Calculated properties

At the PBEsol level, Al4PAs3 (space group Amm2, No. 38) (remark: doubtful) shows a direction-averaged optical dielectric constant of 9.187 and an orientationally averaged refractive index in the long-wavelength limit of 3.031. At the PBE level, MnCd3O4 (space group Pm-3m, No. 221) shows an average DOS within approximately ±0.4 eV of the Fermi level of 0.065 states/eV per atom and a maximum local spin moment of 4.358 μ_B. According to PBE, BiZnCu6 (space group Pmm2, No. 25) ((010) in-plane biaxial strain of +2%, no out-of-plane cell relaxation) has an average DOS within approximately ±0.2 eV of the Fermi level of 0.303 states/eV per atom, a strain-induced change in total energy of 6.885 meV per atom and a mean in-plane stress σ∥ (positive = tensile) of 3.924 GPa. According to r²SCAN+D3(BJ), Bi4ZnMgO12 (space group Pm, No. 6) has a theoretical Eg (direct) of 0.349 eV. At the PBE level, TiZrBa2O6 (space group P4/mmm, No. 123) (remark: doubtful) shows a mh* (harmonic average over directions) of 1.325 m0. At the Tersoff (force field) level, moissanite-6H (carborundum) shows a bulk elastic modulus of 224 GPa. When it is measured, the bulk modulus is 222 GPa (6H, ceramic, representative of fully dense polycrystal). According to PBEsol, gamma-calcium orthosilicate ((100) in-plane biaxial strain of +2%, no out-of-plane cell relaxation) has a theoretical Eg (direct) of 4.199 eV. At the PBE level, ScAuTe2 (space group R3m, No. 160) shows an average DOS within approximately ±0.2 eV of the Fermi level of 0.432 states/eV per atom, a Fermi-surface average of vF of 2.374 10⁵ m/s, an isotropic shear modulus μ (Hill approximation) of 4.61 GPa, a VRH-averaged elastic modulus E of 12.17 GPa, an elastic stiffness c11 of 38.20 GPa and an elastic stiffness c12 of 23.18 GPa. At the PBEsol level, LiHNb2O6 (space group R3, No. 146) (1.5 GPa) (remark: doubtful: the k-points may have missed a band edge, or a crossing of bands) shows a CBM effective mass of 1.61 m0. At the rev-vdW-DF2 level, ZnSn7O8 (space group Cm, No. 8) shows a formation enthalpy of -1.30 eV per atom. At the PET-OMat-S (machine-learned potential) level, Ga3Mn6MgAs3 (space group P-6m2, No. 187) ((0001) plane strained biaxially by +2.4%) shows a cell volume per atom of 14.9 Å³/atom. At the PBE level, Pb2ZrTiO6 (space group P4mm) shows a mh* (harmonic average over directions) of 0.571 m0.